We ran HSE on a hafnium dopant on an indium site (Hf_In) in ZB InAs (charge state +1) and found that its distance between Hf and its 4 nearest As neighbours is 2.60 Å and its Hf–As bond-stretching force constant (4 nearest As neighbours) is 7.3 eV/Å².